MnNiP [#189], point defect Va_P^{0} (next to 3 Mn and 6 Ni), 27-atom cell, from the pure elements
functional: r²SCAN
remark: doubtful: it includes the strain energy of another functional's geometry
defect formation enthalpy ΔH_f: 1.14 eV

K4ZnAs2 [#166], point defect As_Zn^{0}, 28-atom cell, from the pure elements
functional: GGA-PBE
defect formation enthalpy ΔH_f: 0.71 eV

WSiC2 [#160], point defect C_Si^{0}, 28-atom cell, from the pure elements
functional: PET-OMAD-S (machine-learned potential)
defect formation enthalpy ΔH_f: 2.86 eV

B2 ScAg [#221], point defect Va_Ag^{0}, 32-atom cell, Sc-rich
functional: GGA-PBEsol
defect formation enthalpy ΔH_f: 0.94 eV

Sr3CuFe2O6 [#123], point defect O_i^{0}, 48-atom cell, from the pure elements
functional: GGA-PBEsol
defect formation enthalpy ΔH_f: -2.59 eV

chalcopyrite ZnSiAs2 [I-42d], neutral As-on-Zn antisite, 32-atom cell, from the pure elements
functional: GGA-PBEsol
defect formation enthalpy ΔH_f: 2.52 eV

CuGaO2 [Pna21], neutral Ga vacancy, 32-atom cell, from the pure elements
functional: GGA-PBE
remark: doubtful: it includes the strain energy of another functional's geometry
defect formation enthalpy ΔH_f: 2.64 eV

IrO2 [P42/mnm], neutral O vacancy, 24-atom cell, O-rich
functional: RPBE
remark: doubtful: it includes the strain energy of another functional's geometry
defect formation enthalpy ΔH_f: 3.02 eV

ordered Cd0.5Zn0.5Te [#160], point defect Va_Zn^{0}, 28-atom cell, from the pure elements
functional: GGA-PBE
defect formation enthalpy ΔH_f: 2.36 eV

ordered Sc0.5Al0.5N [#156], point defect Va_N^{0} (next to 3 Al and 1 Sc), 36-atom cell, from the pure elements
functional: MACE-MPA-0 (machine-learned potential)
defect formation enthalpy ΔH_f: 4.44 eV

ordered W0.5Mo0.5S2 [#187], point defect Va_S^{0} (next to 3 Mo), under +2% of biaxial strain in the (0001) plane, 24-atom cell, from the pure elements
functional: DFT-LDA
remark: doubtful: it includes the strain energy of another functional's geometry
defect formation enthalpy ΔH_f: 3.62 eV

YScInN3 [I4mm], neutral Sc vacancy, 30-atom cell, from the pure elements
functional: r²SCAN
remark: doubtful: it includes the strain energy of another functional's geometry
defect formation enthalpy ΔH_f: 9.42 eV